Computed values

Crystal & Space group & Theory & Formation energy per atom [eV per atom] \\
\hline
Na2Ag2PuTe4 & C2/m & r²SCAN+rVV10 & -0.82 \\
monoclinic CaAc2VO6 & P2_1/c & r²SCAN+U & -3.36 \\
Pd6Cu3In & P21/m & r²SCAN & -0.24 \\
tetragonal HfPd7P2 & I4/mmm & r²SCAN & -0.66 \\
orthorhombic Rh5Ir3 & Pmm2 & r²SCAN & -0.02 \\
tetragonal Co2ZnAl3 & P4/mmm & r²SCAN & -0.34 \\
tetragonal Sr2MnPt7P3 & I-4m2 & r²SCAN & -0.93 \\
orthorhombic TiV2B4 & Immm & r²SCAN & -0.98 \\